{"formula": "bare W(110)", "case": "surface W atom (bonded to 10 W, and to C of the adsorbate; level with the adsorbate-free surface's top heavy atom; one of 2 alike) beside the adsorbed product of the step Me* → CH2* + H* (earlier: Me is adsorbed alone), coverage 0.88 per nm²", "xc": "r2SCAN on r2SCAN+rVV10 geometries", "remark": "the product may have lower forms", "Q_Bader of W (ground state) [e]": 0.23, "Bader charge of W with the core hole (hole charge included) [e]": -0.37}